DFT results

According to PBEsol, orthorhombic K<sub>2</sub>Li<sub>2</sub>Se<sub>4</sub>Ti [C222, orthorhombic] has an E<sub>f</sub> of -1.24 eV per atom.

At the HSE12s level, the hexagonal InMg<sub>2</sub>Ni<sub>3</sub>(10-10) surface [P6<sub>3</sub>/mmc, hexagonal] (thickness t = 8.8 Å) shows a N(E) within ~0.2 eV of E<sub>F</sub> of 0.383 states/eV per atom.

According to r2SCAN, the cubic CdF<sub>6</sub>MgRb<sub>2</sub>(110) surface [Fm-3m, cubic] (thickness t = 6.0 Å) has a γ<sub>surf</sub> of 0.91 J/m^2.

At the GFN1-xTB (tight binding) level, tetragonal AsB<sub>5</sub>N<sub>2</sub>P<sub>2</sub> [I-4m2, tetragonal] shows a Voigt–Reuss–Hill shear modulus of 163.4 GPa, an E<sub>VRH</sub> of 389.4 GPa, an elastic constant C<sub>11</sub> of 453.9 GPa and an elastic constant C<sub>12</sub> of 47.42 GPa.

At the r2SCAN level, tetragonal AuPdV [I4mm, tetragonal] shows a volume per atom of 15.1 Å³ per atom.

At the HSE06 level, cubic Cu<sub>4</sub>MnZr [F-43m, cubic] shows a N(E) within ~0.4 eV of E<sub>F</sub> of 0.435 states/eV per atom, an electron spin polarization in an energy window around E<sub>F</sub> of -23.22 % and a largest atomic spin magnetic moment of 4.432 μ_B.

At the r2SCAN+rVV10 level, the rhombohedral SSc<sub>2</sub>Si(11-20) surface [R-3m, rhombohedral] (thickness t = 9.2 Å) shows an electron work function of 4.12 eV.

According to HSE06, a neutral Pt-on-Ag antisite (site 3 of 7) in Pt5Ag7 [Pm] (36-atom cell) has a N(E) within ~0.4 eV of E<sub>F</sub> of 0.353 states/eV per atom.

At the HSE06 level, CdZn4S5 [Imm2] shows a volume per atom of 21.0 Å³ per atom.

At the PBEsol level, a neutral Zn-on-Ni antisite defect in cubic NiScZn<sub>3</sub> [Pm-3m, cubic] (pure-element reservoirs, 30-atom supercell) shows a formation energy E<sub>f</sub> of 0.23 eV.

According to r2SCAN, Rb3Ag3As2 [R-3m] has an elastic constant C<sub>44</sub> of 11.40 GPa, an isotropic Poisson ratio (VRH) of 0.316, an aggregate compressional wave velocity V<sub>P</sub> of 2.712 km/s, an isotropic aggregate V<sub>S</sub> of 1.406 km/s and a Debye temperature from elastic constants of 150.6 K.

At the PBEsol level, the orthorhombic Au<sub>3</sub>Bi<sub>2</sub>Sb(100) surface [Cmcm, orthorhombic] (thickness t = 6.8 Å) (remark: doubtful) shows a N(E) within ~0.2 eV of E<sub>F</sub> of 0.437 states/eV per atom.

According to PBEsol, the tetragonal AgAlAu<sub>2</sub>(110) surface [P4/mmm, tetragonal] (thickness t = 6.6 Å) has an electron work function of 4.65 eV.

According to PBEsol, a Co atom occupying a Ga lattice site in tetragonal Ga<sub>2</sub>S<sub>2</sub>Te [I4<sub>1</sub>md, tetragonal] (1 out of 16) has a substitution energy of 2.15 eV.

At the r2SCAN level, a Si atom occupying a Ga lattice site in tetragonal AgCu<sub>2</sub>GaS<sub>4</sub> [I-42m, tetragonal] (1 out of 4) shows a lattice parameter along the a axis of 5.450 Å, a unit-cell edge length c of 10.30 Å, a ⟨d⟩ from the doped site to its 4 NNs of 2.153 Å and an atomic volume change ΔΩ/Ω<sub>0</sub> of -0.606 %.

At the TASK level, Bi substituting for Ge in Zn2GeSiN4 [I-4] (1 in 4) shows a net spin magnetization integrated over the cell of 0.994 μ_B and a largest atomic spin magnetic moment of 0.180 μ_B.

According to r2SCAN, trigonal AgScSe<sub>2</sub> [P-3m1, trigonal] has a bulk modulus of 69 GPa.

According to vdW-DF2, the (110) surface of Ti2CrZn [P4/mmm] (4.3 Å film) (remark: doubtful: it includes the strain energy of another functional's geometry) has a γ<sub>surf</sub> of 1.83 J/m^2.

According to MS-B86bl, a Ru atom occupying a Co lattice site in trigonal AlCo<sub>2</sub>Si<sub>2</sub> [P-3m1, trigonal] (1 out of 12) has a N(E) within ~0.4 eV of E<sub>F</sub> of 0.357 states/eV per atom.

According to HISS, the tetragonal Ni<sub>2</sub>PtRu(100) surface [I-4m2, tetragonal] (thickness t = 7.3 Å) has an electron work function of 5.32 eV.

According to LDA, the orthorhombic AgAlS<sub>2</sub>(010) surface [Pna2<sub>1</sub>, orthorhombic] (thickness t = 11.8 Å) has an ionisation energy of 6.30 eV.

At the LDA level, Cd substituting for Zn in Cu9Zn2Ge [P4/mmm] (1 in 8) shows a N(E) within ~0.4 eV of E<sub>F</sub> of 0.286 states/eV per atom.

At the r2SCANh level, a neutral vacant Sn site in monoclinic GaMgN<sub>3</sub>Sn [Cc, monoclinic] (36-atom supercell) (remark: doubtful) shows a theoretical largest gap near E<sub>F</sub> of 0.965 eV.

According to PBEsol, a neutral vacant Ba site (16-fold site) in hexagonal Al<sub>6</sub>Ba<sub>5</sub> [P-6m2, hexagonal] (33-atom host supercell, Al-rich regime) has a formation energy E<sub>f</sub> of 1.11 eV.